DFT results

## tetragonal Fr$_2$CuBr$_5$ (P4/mmm, #123)
PBEsol results
lowest optical phonon at the zone centre (negative if imaginary): 36.58 cm⁻¹

## tetragonal BSi$_2$As (I$\bar{4}$2d, #122)
PET-OMAD-S (machine-learned potential) results
volume: 16.1 Å³/atom

## orthorhombic V$_2$CuGa (Pmmm, #47)
PBEsol results
remark: without LO-TO splitting
highest zone-center phonon: 294 cm-1

## tetragonal TiRh$_4$ (I4/m, #87)
r2SCAN results
density: 10.92 g/cm³
mean distance to the nearest neighbour: 2.660 Å
lattice constant a: 6.005 Å
lattice constant c: 3.877 Å
mean distance from the Rh site to its 12 nearest neighbours: 2.704 Å

## orthorhombic SiS$_2$ (silicon(IV) sulfide) (Fdd2, #43)
GAM results
formation energy: -0.61 eV/atom
experiment: SiS2 (Ibam): formation enthalpy = -0.8658 eV/atom (298 K)

## Y2Ag4Ga3Si (Amm2)
r2SCAN results
mean distance from Ga to its 5 nearest neighbours: 2.559 Å

## rhombohedral ScAlPAs (R3m, #160), biaxially strained by -0.5% in the (11$\bar{2}$0) plane
r2SCAN results
lattice constant c: 40.54 Å
density: 3.039 g/cm³
mean distance to the nearest neighbour: 2.465 Å
shortest distance from P to its first shell of neighbours: 2.368 Å
longest distance from P to its first shell of neighbours: 2.566 Å
strain normal to the (11-20) plane: 0.478 %

## Be2Hg2STe3 (Pmm2)
GLLB-SC results
electron effective mass: 0.10 m_e